Computed values

Crystal; Case; Theory; Nitrogen-14 hyperfine interaction tensor eigenvalue closest to zero [MHz]; Intermediate-magnitude principal value of the ¹⁴N hyperfine tensor [MHz]; Largest-magnitude principal component of the nitrogen-14 hyperfine interaction [MHz]; Core-polarization contribution to the ¹⁴N isotropic hyperfine coupling constant [MHz]
beta-trisilicon tetranitride; interstitial gold atom (Auᵢ), charge 0, spin 1/2, about C3h symmetry, nucleus: N with 3 Si at 1.74 to 1.75 Å, 2.88 Å from the atom with the most spin, mean of 6 alike; hybrid DFT (HSE06); 3.29; 3.35; 7.62; -1.26